Simulation summary

hollandite-type MnO2, 300 K | r2SCAN+U | median free path (heat carriers): 140 nm | median speed (heat carriers): 4.5 km/s | median lifetime (heat carriers): 27 ps
Co2AlSi2 in P-3m1, no. 164 | r²SCAN | highest phonon energy: 57 meV